Calculated properties

According to B3LYP-D4/C-PCM with 12 explicit outer waters, the water-solvated [Cu(C₆H₅O₃)(H₂O)₂] complex (tetrahedral, singlet, ligand bound by 1 carbonyl O and 1 phenolic O; ligand, in any protonation state: maltolate) has an average bond distance between Cu and the ligand's carbonyl O of 2.088 Å, an average bond distance between Cu and the ligand's phenolic O of 2.170 Å, an average Cu–OH₂ bond length of 2.179 Å, a number of solute–H···OH₂ hydrogen bonds to the outer waters of 4 and a number of solute–outer water hydrogen bonds with the solute as acceptor of 6.
According to DD-PBE0 on r²SCAN geometries, interstitial Co in amorphous La₂Hf₂O₇ (in the 0 charge state, mean over the most stable site of each cell) (remark: not checked against measurements; a learned potential made the glass; the glass settled further in some cells) has a solution energy (atomic Co reference) of -1.37 eV.
According to PBEsol (partly with r²SCAN force constants) + T-matrix, Y on Zn's site in wurtzite ZnO (P63mc) (charge +1) (remark: not checked against measurements; the defect's scattering is probably a little low; a charged defect's resonance can depend on the cell's size) has a lowest phonon resonance frequency (sharp or broad resonance) in the scattering phase shifts of 1.7 THz.
At the PBE0-D3(BJ)//ωB97X-D3(BJ) level, the gas-phase protolysis TiClI3 + HCl → TiCl2I2 + HI (remark: the same calculation in ωB97M-V missed its lab check on transition metals' reaction enthalpies) shows an enthalpy of reaction at 298 K of -7.0 kJ/mol.
At the B3LYP-D4/C-PCM with 12 explicit outer waters level, [Ti(C₅H₇O₂)₂(H₂O)₂]2+ in water (octahedral, singlet, ligand bound by 4 carbonyl O; ligand, in any protonation state: acetylacetonate) shows an average bond distance between Ti and the ligand's carbonyl O of 1.942 Å, an average Ti–OH₂ bond length of 1.978 Å, a number of solute–H···OH₂ hydrogen bonds to the outer waters of 4 and a number of solute–outer water hydrogen bonds with the solute as acceptor of 2.
At the PBEsol on r²SCAN geometries level, a palladium atom occupying a tungsten lattice site in tetragonal Si2 W1 (I4/mmm) (chemical potentials bounded by the elemental phases or spontaneous vacancy formation, competing compounds not considered) (remark: not checked against measurements; may not be converged with the cell's size) shows a heat of solution of bulk palladium at the W-rich limit of 1.79 eV and a heat of solution of bulk palladium at the Si-rich limit of 0.45 eV.
According to HSE06, a complex of an yttrium atom occupying a hafnium lattice site and a carbon atom occupying an oxygen lattice site in ordered Hf₀.₅Zr₀.₅O₂ (Pc) (atomically ordered alloy, global-minimum geometry for each charge state q) (remark: its two charges lie on unlike sites or axes; a charge isn't stable at this strain; not checked against measurements) has a Fermi level above EV at which the stable charge state changes between +1 and -1, with +2% biaxial strain in the (001) plane of 3.471 eV.
At the transition-state theory on r²SCAN+rVV10 level, the reaction W-O + H2O → W-OH + H-O of one molecule with one W-O bond in WO₃ (amorphous) (typical W–O site, d = 1.69 Å, attacked W coordinated by 5 O, leaving O coordinated by 1 W) (remark: not checked against measurements; a learned potential made the glass; its cells are open ones, with large voids; may be several orders of magnitude too high; the search is unsure in glasses with a metal; the attacked bond doesn't fully break; no tunnelling or back reaction) shows a decadic logarithm of the rate coefficient in s⁻¹ for a molecule in the site neighbouring the bond at 25 °C of -2.2 and a log10 of the reaction rate per bond in s⁻¹ at 25 °C, in equilibrium with the gas at 1 bar of -2.2.
According to G0W0@ωB97X-D3(BJ)//ωB97X-D3(BJ), gaseous Al(dmae) (name: (2-dimethylaminoethoxo)aluminium) has a binding energy of occupied level 1 counted down from the HOMO, degenerate levels counted once of 7.3 eV.
At the r²SCAN level, a Ga atom (neighbours O at 1.83, 1.85, 1.86 and 1.89 Å; nearest metal Zn at 3.12 Å; 2.65 Å from the defect) at interstitial H (charge 0; as unbonded H; nearest metals Zn at 2.4 Å, Ga at 2.6 Å, Ga at 2.7 Å, Ga at 2.7 Å and Ga at 2.8 Å) in amorphous GaZnO_x (Ga/Zn = 5/1) (remark: a learned potential made the glass; this form is never the stable one in HSE06) shows an integrated s spin density within the atom's PAW sphere of -0.002 electrons, a l = 1 projected spin population in the atom's PAW augmentation sphere of -0.003 electrons and a d-orbital spin population in the atom's PAW sphere of -0.001 electrons.
According to r²SCAN+rVV10, one Kr atom in Al₃O₃N (amorphous) (at one cell's bottleneck, in a ring of 5 Al, 3 N and 2 O atoms, centred 1.85 Å from the nearest atom of the undisturbed glass, closest contact Kr to Al 2.33 Å) (remark: not checked against measurements; a learned potential made the glass; bonds of the glass change; a lower path may be missing) has a permeation barrier (highest point on the lowest-barrier path through the glass, relative to the free gas) of 7.81 eV, a migration barrier from the lowest-energy site to the highest saddle point on the most favorable path through the glass of 5.01 eV and a change in the permeation barrier due to zero-point motion of 0.03 eV.
According to HSE06 ΔSCF on r²SCAN geometries, a complex of a vacancy on the oxygen sublattice and a nitrogen atom occupying an oxygen lattice site in rhombohedral perovskite LaAlO₃ (charge +1, atom: O with 2 Al at 1.77 to 1.89 Å and 4 La at 2.55 to 2.90 Å, 3.8 Å from the defect) (remark: such values missed their lab check) has an O 1s BE shift vs. pristine crystal of 0.59 eV.
According to r²SCAN, a Ga atom (bonded to 4 O; 2.98 Å from the defect) at an O vacancy holding two H (charge +2; as one H on metal and a hydroxyl; the missing O was bonded to 2 Ga and 1 Zn; nearest metals Ga at 1.9 Å, Ga at 1.9 Å, Ga at 3.5 Å, Zn at 3.8 Å and Ga at 3.8 Å) in amorphous GaZnO_x (Ga/Zn = 1/1) (remark: not checked against measurements; a learned potential made the glass; includes a lasting rearrangement of the glass; without the cell's charged background, about 0.2 eV higher per unit of positive charge; with the core hole its sign may differ) has a Ga 1s XPS binding energy shift (initial-state approximation) referenced to the mean of all Ga sites in the defect-free film of 0.09 eV and a change in the atom's initial-state Ga 1s binding energy on introducing the defect of 0.31 eV.
At the ωB97X-D3(BJ) level, the reaction of Sn(CH₃)₄ with HBr to form Sn(CH₃)₃Br and CH₄ in the gas phase shows a newly formed Sn–Br bond distance in product 1 of 2.49 Å, a Mayer bond order of the new Sn-Br bond in the first product of 0.92, a Hirshfeld charge q(Sn) in the first product of 0.51 e, a r(H–C) for the bond formed in the second product of 1.10 Å and a Mayer bond order of the new H-C bond in the second product of 1.00.
According to r²SCAN on HSE06 geometries, a complex of a silicon atom occupying a germanium lattice site and an aluminum atom occupying a germanium lattice site in α-quartz GeO₂ (P3₁21) (charge +1, spin 1, about C1 symmetry, nucleus: O with 1 Al at 1.84 Å and 1 Ge at 1.86 Å, with the most spin) has a quadrupolar coupling constant χ of oxygen-17 of -10.9 MHz and a local spin population from Voronoi analysis of 0.739 electrons.
At the r²SCAN+rVV10 level, the etch step (*Ge)GeH2Cl + HCl(g) → *GeH + GeH2Cl2(g) (HCl breaking the last Ge-Ge back bond) on Ge(111), with one H on each top Ge atom (1.25 nm² cell) (remark: not checked against measurements) shows a reactant adsorption energy (negative if bound) of -0.25 eV, a reaction energy ΔEr (free reactants → free products) of -0.03 eV, a reaction energy before product desorption (relative to isolated reactants) of -0.25 eV and a desorption energy of the gas-phase product of 0.23 eV.
At the r²SCAN-D4/SMD//B3LYP-D4 level, the aqueous oxidation of the Si-H bond of Si-H at a corner of a ten-atom cage cut from silicon and capped with H, as on a (111) face (a cluster model of silicon) by peracetic acid (alternative path (not the lowest found) via multi-step oxidation, 3 extra explicit waters, 1 M etchant) (remark: this method missed its lab check) shows a Gibbs energy of activation at 25 °C taken as the largest increase from the reactants or any preceding minimum of 112.3 kJ/mol.
At the HISS level, the Cl_O defect in a-In-Zn-O (In/Zn = 1/5) (3-fold O site, pre-defect bonds to In of 2.04/2.08/2.13 Å) (remark: a learned potential made the glass; not checked against measurements; one site in one model; the ion has left its site, so it's more like an interstitial near a neutral vacancy) shows a transition level (+/-) below Ec of -0.23 eV.
At the r²SCAN+rVV10 level, one F atom on free-standing monolayer 1H-MoS2 with one S vacancy in the upper face (remark: r2SCAN+rVV10 missed the one such barrier measured; bonds of the sheet break open; the atom probably desorbs more easily than it passes) shows a permeation barrier from above, referenced to the landing site of 5.96 eV and a penetration barrier from the lower side, relative to the initially adsorbed state of 3.47 eV.
At the r²SCAN on HSE06 geometries level, a complex of a germanium atom occupying a gallium lattice site and an iron atom occupying a gallium lattice site in Ga1 N1 (charge +1, spin 5/2, about Cs symmetry, nucleus: Ga with 4 N at 1.94 to 1.95 Å, 3.18 Å from the atom with the most spin, mean of 2 alike) (remark: the isotropic part lacks core polarization; in a test radical the isotropic part was over 25% off the all-electron value) shows an A_iso(⁶⁹Ga) of 6.17 MHz and a b(⁶⁹Ga) (axial hf term, A∥ = a + 2b) of 1.06 MHz.
At the HSE06//r²SCAN+rVV10 level, the removal of one surface atom as NH3(g) on β-Si3N4(0001) with 6.0 NH2 and 6.0 NH per nm², after adsorbing 1.3 HF per nm² (1.50 nm² cell) (remark: not checked against measurements; an upper bound) shows an E_removal (easiest site found, any ligands from the surface) of 0.18 eV.
According to r²SCAN ΔSCF on r²SCAN+rVV10 geometries, a surface O atom (bonded to 3 Y, and to Hf of the adsorbate; 0.3 Å below the adsorbate-free surface's top heavy atom; one of 3 alike) beside reacted HfCl4 (split into Cl3Hf (on O and Y) and Cl (on Y)) on clean bixbyite Y₂O₃(111) surface (adsorbate coverage of 0.52 per nm²) (remark: its lab check passed, but had no case like this; other products may be lower) has an O 1s binding energy (referenced to the vacuum level of the adsorbate-free surface, calibrated to one measured line) of 534.36 eV, an O 1s chemical shift referenced to the substrate's own O 1s line of 0.55 eV, a ΔBE_initial(O 1s) vs. substrate peak of 0.42 eV and a final-state (screening) contribution to the O 1s binding energy shift from the substrate line of 0.13 eV.
According to r²SCAN+rVV10, interstitial Cl in orthorhombic Sb2Se3 (Pnma) has a Q_Bader(Cl), q = -1 of -0.66 e.
According to r²SCAN+rVV10, isolated Si adatom on an unsupported WSi₂N₄ monolayer (remark: not checked against measurements) has a binding energy of the free neutral atom to the sheet (positive if bound) of 0.80 eV.
At the r²SCAN+rVV10 level, a single adatom of Bi at a step of type A (square microfacet) on Ni(111) (remark: this method missed its lab check on metal adatoms) shows an E_ads(step foot) relative to the gas-phase atom (negative = exothermic) of -4.471 eV.
According to rev-vdW-DF2//r²SCAN+rVV10, the reaction O-H* + Zr(MeCp)2Me(OMe) → O-Zr(MeCp)2(OMe)* + CH4 (first ligand exchange) on hydroxylated α-Al₂O₃(0001), with 15.3 bridging OH per nm² (1.37 nm² surface cell) (remark: r2SCAN+rVV10 missed its lab check on barriers; a higher saddle may lie on the way; a lower path may exist; crowded by its periodic images) has a ΔE‡ relative to the adsorbed reactants of 1.63 eV, a TS energy relative to isolated reactants of 0.74 eV, an E(TS) − E(adsorbed products) of 2.65 eV and a maximum rise in energy from any state to a later one on the full reaction and desorption profile of 1.63 eV.
According to GGA-PBEsol, the band of the rock of CH3 bonded to N (the highest in wavenumber of 4 such; one mode per cell) at the reacting site before the step NMe2* → MeN=CH2* + H* (earlier: NMe2 is adsorbed alone) on pristine Mo(110) (1.1 nm² supercell) (remark: not checked against measurements) has an infrared band strength per cell for out-of-plane polarisation of 5.9 km/mol.
According to PBEsol on HSE06 geometries, a complex of a vanadium atom occupying a silicon lattice site and a boron atom occupying a carbon lattice site in 4H-SiC (4H polytype, charge -1, spin 1/2, on the quasi-cubic site of C and the quasi-cubic site of Si, about Cs symmetry, nucleus: V with 3 C at 1.97 to 1.98 Å and 1 B at 2.00 Å, part of the defect and with the most spin) (remark: not checked against measurements; a mean over unlike nuclei or directions; sensitive to the k-mesh) has a ⁵¹V nuclear quadrupole coupling constant (NQCC) of -4.81 MHz.
At the PBE0-D3(BJ)/SMD//B3LYP-D4 with no outer waters level, the reaction [Hf(OH)₄(H₂O)₂] + C₄H₇NO₄ ⇌ [Hf(C₄H₅NO₄)(OH)₂(H₂O)₃] + H₂O in aqueous solution (ligand, in any protonation state: iminodiacetate) (remark: not checked against measurements, and ωB97M-V/SMD's mean absolute error on binding constants is 9.3 log units) shows a log_10 K (25 °C) of 9.6.
According to r²SCAN, interstitial Y in amorphous Ir₄₅Ta₅₅ (largest-void insertion with ionic relaxation, mean of the per-site values) (remark: not checked against measurements; a learned potential made the glass) has an E_sol (ref. bulk Y) of 1.10 eV and an E_sol(TS) of the lowest-barrier hop, ref. bulk Y of 4.21 eV.
At the PBEsol on HSE06 geometries level, a complex of a fluorine atom occupying an oxygen lattice site and a calcium atom occupying a zirconium lattice site in monoclinic ZrO₂ (charge 0, spin 1/2, on the O site with 3 Zr at a mean 2.09 Å, about C1 symmetry, nucleus: F with 2 Zr at 2.11 to 2.25 Å and 1 Ca at 2.23 Å, part of the defect, 2.95 Å from the atom with the most spin) (remark: this charge is never the stable one) shows a local spin population from Voronoi analysis of 0.001 electrons.
According to PBEsol on HSE06 geometries, a complex of an interstitial copper atom and an indium atom occupying a hafnium lattice site in baddeleyite-type HfO₂ (charge +1, spin 1/2, about C1 symmetry, nucleus: O with 1 Cu at 1.91 Å and 3 Hf at 2.13 to 2.20 Å, 1.91 Å from the atom with the most spin) has a Fermi contact hyperfine coupling a_iso of ¹⁷O of -26.2 MHz, a uniaxial hyperfine constant b of the oxygen-17 nucleus (A∥ = a + 2b) of -18.1 MHz, a quadrupolar coupling constant χ of oxygen-17 of -3.45 MHz and a local spin population from Voronoi analysis of 0.108 electrons.